DFT results

* Sr3Zn4Sb4 in Immm: revPBE density of states within about 0.4 eV of the Fermi level 0.343 states/eV per atom